Simulation summary

When WSe2 (P63/mmc) is measured, the bulk modulus is 72 GPa. We ran r²SCAN+D3(BJ) on 3R-WSe2 in R3m and found that its bulk modulus B is 53 GPa. We ran GGA-PBEsol on the (110) surface of TiV2Mo in F-43m (6.5 Å film) and found that its workfunction is 4.77 eV. When the (111) surface of Ti6Sn2O in Fm-3m (4.8 Å film) is calculated with r²SCAN, the mean nearest-neighbour (NN) spacing is 2.259 Å, the height difference between the highest and lowest nuclei in the film is 2.970 Å and the shortest interatomic distance is 2.056 Å. Experiment gives K2CdSnS4 (monoclinic) a band gap of 2.2 eV. When K2CdSnS4 in C2 is calculated with HISS, the calculated band gap is 3.50 eV. We ran r²SCAN on Zr4C3P in P63/mmc and found that its DOS within ~0.4 eV of E_F is 0.193 states/eV per atom. We ran r²SCAN-L on NaGeP in P63mc and found that its CBM effective mass is 0.29 m0. When a Si substitutional on Al in AlB2N3 in P63mc (x_Si = 12.5%) is calculated with TASK, the net spin magnetisation per cell is 1 μB and the largest atomic spin magnetic moment is 0.108 μB. When Fr2MgH4 in I4/mmm is calculated with HSE, the calculated widest band gap in the vicinity of the Fermi level is 3.702 eV and the calculated gap between the highest occupied and lowest unoccupied levels is 3.702 eV. When Sr3PdGa3 in P-1 is calculated with GAM, the DOS within ~0.4 eV of E_F is 0.753 states/eV per atom. We ran OFR2 on Cu on a lattice site in hcp Au in P63/mmc (on 1 of 36 sublattice sites) (remark: doubtful) and found that its DOS within ~0.4 eV of E_F is 0.319 states/eV per atom. When MnAu5Cu6 in Immm is calculated with r²SCAN, the DOS within ~0.4 eV of E_F is 0.305 states/eV per atom, the spin polarisation near the Fermi level is -9.26 % and the largest atomic spin magnetic moment is 4.196 μB. When a Se substitutional on Cl (2-fold site) in H4CdCN2OCl2 in P-1 (on 1 of 8 sublattice sites) is calculated with N12, the calculated widest band gap in the vicinity of the Fermi level is 2.961 eV and the calculated gap between the highest occupied and lowest unoccupied levels is 0.348 eV.